Computed values

PBE0-1/3 predicts that F$_{3}$Li$_{3}$MoO$_{3}$ (R3, rhombohedral) has a computed minimum direct energy gap of 7.284 eV. DFT (PBEsol) gives LiNbO3-type ZnSnO3 (R3c) (+2% biaxial strain in the (11-20) plane) a computed minimum direct energy gap of 1.031 eV. As measured, unstrained ZnSnO3 (R3c) has a band gap of 3.4 eV. hybrid DFT (HSE06) predicts that NaPtPS4 (I4/mcm) (at 1 GPa) has a computed minimum direct energy gap of 2.841 eV. DFT (r2SCAN) predicts that AlB$_{2}$N$_{3}$ (P3m1, trigonal) (under 4.5 GPa pressure) has a computed minimum direct energy gap of 4.868 eV. hybrid DFT (HSE06) gives Pb3MgSeSTe2 (Pm) a computed minimum direct energy gap of 1.614 eV. vdW-DF-cx gives BiSF (P3m1) a computed minimum direct energy gap of 1.459 eV. hybrid DFT (HSE06) gives pyrochlore Lu2Ti2O7 (Fd-3m) (at 6 GPa) a computed minimum direct energy gap of 4.374 eV. DD-RSH-CAM gives Cs$_{2}$S$_{3}$TeY$_{2}$ (P3m1, trigonal) (biaxially strained by -4.5% in the (0001) plane, cell otherwise fixed) a computed minimum direct energy gap of 2.416 eV. hybrid DFT (HSE06) gives CuScSe$_{2}$ (P-42$_{1}$m, tetragonal) (using the ScCuS$_{2}$ cell parameters) a computed minimum direct energy gap of 1.543 eV. mBEEF gives Ir$_{4}$P$_{4}$Se$_{3}$Te (R3, rhombohedral) (using the Ir$_{4}$As$_{4}$TeSe$_{3}$ cell parameters) a computed minimum direct energy gap of 1.816 eV. DFT (PBEsol) gives Ca2Si (Fm-3m) (+4.5% uniaxial strain along [001]) a computed minimum direct energy gap of 0.311 eV. When unstrained Ca2Si (Pnma) is measured, the band gap is 0.9 eV (298 K, from conductivity slope or optical absorption edge, not stated which). hybrid DFT (HSE06) gives AuBa$_{2}$N (R-3m, rhombohedral) a computed minimum direct energy gap of 1.264 eV and a m$_{h}$* (harmonic average over directions) of 0.488 m_e.